| Formula | Theory | Remark | Distance to the closest Cl atom at the transition state for the easiest surface hop [Å] | Height h at the TS of the most favorable hop, above the top atom of the clean surface [Å] | Bader charge in the transition state (TS) of the easiest hop [e] | Magnitude of the adatom's Hirshfeld spin moment at the transition state of the lowest-barrier hop [μB] |
|---|---|---|---|---|---|---|
| isolated Ru atom on Ir(111) precovered with 1/4 monolayer of Cl | PBEsol | it has partly or wholly broken a bond of the surface; the added element's arrangement is assumed | 2.20 | -0.08 | 0.60 | 0.00 |